We ran r²SCAN on BaMgInSn$_2$ (space group I$\bar{4}$m2) and found that its interband ε$_2$ averaged over 800–2500 nm is 19. We ran r²SCAN on Ta$_5$Al$_3$C (space group P6$_3$/mcm) and found that its interband ε$_2$ averaged over 800–2500 nm is 39. When Co$_2$NiZnN (space group P4/mmm) is calculated with r²SCAN, the interband ε$_2$ averaged over 800–2500 nm is 24. We ran r²SCAN on ordered Hf$_{0.5}$Ti$_{0.5}$Rh (space group P4/mmm) and found that its interband ε$_2$ averaged over 800–2500 nm is 23. When ScTiFe$_2$ (space group P4/mmm) is calculated with r²SCAN, the interband ε$_2$ averaged over 800–2500 nm is 23. We ran r²SCAN on Nb$_4$MoRh$_5$ (space group Pmmm) and found that its interband ε$_2$ averaged over 800–2500 nm is 31. We ran r²SCAN on MgRu6As4 (space group P-6m2) and found that its interband ε$_2$ averaged over 800–2500 nm is 40. When ScZn$_2$Ga (space group P4/mmm) is calculated with r²SCAN, the interband ε$_2$ averaged over 800–2500 nm is 22. We ran r²SCAN on Ba2Ga5Ge3 (space group P-4m2) and found that its interband ε$_2$ averaged over 800–2500 nm is 33. We ran r²SCAN on Sr2Ca5Sn3N2 (space group Cmmm) and found that its interband ε$_2$ averaged over 800–2500 nm is 8.6. We ran r²SCAN on MgAu$_6$Zn$_5$ (space group Cmmm) and found that its interband ε$_2$ averaged over 800–2500 nm is 23. We ran r²SCAN on MgRuSn (space group P4/nmm) and found that its interband ε$_2$ averaged over 800–2500 nm is 26.